{"compound": "MoSTe", "space_group": "P-3m1", "system": "neutral Mo_Te, under +3% of biaxial strain in the (0001) plane (on the ordered crystal's own axes), 24-atom cell", "method": "AM05", "maximum local spin moment [Bohr magnetons]": 1.400}
{"compound": "chromic bromide", "space_group": "R-3", "system": "2D sheet, 2 layers", "method": "r2SCAN", "maximum local spin moment [Bohr magnetons]": 3.044}